Calculated properties

We ran r2SCAN+rVV10 on rubidium cerium bismuth sulfide (Rb4Ce3BiS8) in R-3m and found that its band centre from the valence band top (filled shells, Bi 6s) is -11.17 eV, its electrons per atom (filled shells, Bi 6p) is 2.1, its electrons per atom (filled shells, S 3p) is 4.9 and its band centre from the valence band top (filled shells, S 3p) is -3.04 eV.
We ran r2SCAN on CaAu in Pnma and found that its states at Fermi level with spin-orbit coupling is 0.53 per eV per atom.
We ran r2SCAN+U shifted to the HSE06 gap on strontium iron scandium oxide (Sr2FeScO5) in Cmc21 and found that its refractive index at 589 nm (along a) is 2.05, its refractive index at 589 nm (along b) is 2.01 and its refractive index at 589 nm (along c) is 2.00.
When Zr2Pt9Al in P4/mmm is calculated with r2SCAN, the bulk modulus is 242 GPa.